According to HSE06, C14H16CoN6O4S2 in P-1 has a calculated minimum direct band gap of 3.71 eV. According to HSE06, Ag2HgCl2F2 in C2/m has a calculated minimum direct band gap of 2.13 eV, a calculated E$_g$ (with SOC) of 2.05 eV and a calculated minimum direct band gap with spin-orbit coupling of 2.10 eV. According to HSE06, BaTi$_3$(BO$_3$)$_4$ in C2 has a calculated minimum direct band gap of 1.54 eV. According to r2SCAN, Y$_2$BiPuO$_8$ in Cmmm has a calculated minimum direct band gap of 0.56 eV and a calculated E$_g$ (with SOC) of 0.36 eV. At the r2SCAN+rVV10 level, C$_3$H$_5$F$_5$N$_2$O$_2$V$_2$ in P2$_1$ shows a calculated minimum direct band gap of 2.06 eV. According to r2SCAN, HoAgSe$_2$ in P2$_1$2$_1$2$_1$ (remark: 4f levels left out) has a calculated minimum direct band gap of 1.58 eV. According to HSE06, Te in R-3m has a calculated minimum direct band gap of 0.46 eV, a calculated E$_g$ (with SOC) of 0.07 eV and a calculated minimum direct band gap with spin-orbit coupling of 0.07 eV. When Te (P3121) is measured, the band gap is 0.33 eV (0 K). When Te (trigonal) is measured, the band gap is 0.33 eV (thermal gap). At the GW (G0W0 from HSE06) level, antiperovskite Sr$_3$SnO shows a calculated minimum direct band gap of 0.38 eV, a renormalisation factor Z at the valence-band maximum of 0.73 and a QP weight at the CBM of 0.73. According to HSE06, Cs$_3$CaCr$_2$Br$_9$ in P-3m1 has a calculated minimum direct band gap of 1.51 eV. According to HSE06, Rb3KU2Se6 in C2/m has a calculated minimum direct band gap of 2.53 eV. According to HSE06, CsRbTe$_5$ in Cm has a calculated minimum direct band gap of 1.23 eV, a calculated E$_g$ (with SOC) of 0.86 eV and a calculated minimum direct band gap with spin-orbit coupling of 1.16 eV. According to r2SCAN, K2IF5 in P-1 has a calculated minimum direct band gap of 3.62 eV and a calculated E$_g$ (with SOC) of 3.44 eV.